Computed values

At the HISS level, NbW5Mo4 intermetallic (space group No. 123) shows a calculated band gap of 0.0 eV. According to PBEsol, Y4AuCu2Zn intermetallic (space group No. 166) has a cell volume per atom of 21 Å3/atom. At the LDA level, Hf3TiSe8 (space group R-3m) shows a near-Fermi-level density of states (DOS, window half-width ≈ 0.4 eV) of 0.199 states/eV per atom. According to r2SCAN+rVV10, substitutional niobium on the iridium site in zinc iridium fluoride ZnIrF6 (space group No. 148) (1 out of 4) has a total magnetic moment per cell of 2 μB and a maximum local spin moment of 0.399 μB.